{"formula": "LaYAl2O6", "sg": "P21/m", "xc": "r2SCAN meta-GGA", "V/N [Å^3/atom]": 10.6}
{"formula": "Co8Mn7CrS16", "sg": "P2", "xc": "r2SCAN meta-GGA", "V/N [Å^3/atom]": 19.4}
{"formula": "Co3Rh2Pd4", "sg": "C2/m, #12", "xc": "r2SCAN meta-GGA", "V/N [Å^3/atom]": 13.7}
{"formula": "Re35Cu", "sg": "P-6m2, #187", "case": "without spin polarization", "xc": "r2SCAN meta-GGA", "V/N [Å^3/atom]": 14.6}